Crystal  Case  Theory  Remark  Bond-stretching force constant k between Te and its nearest Si neighbor [eV/Å²]  k_stretch(Te–Si) for the 2nd–4th closest Si atoms to Te [eV/Å²]
elemental silicon-I  substitutional Te dopant (Te(Si)), neutral  r2SCAN meta-GGA  rough, as its electronic state depends on the k-points; sensitive to a small gap between the defect's levels  4.7  2.9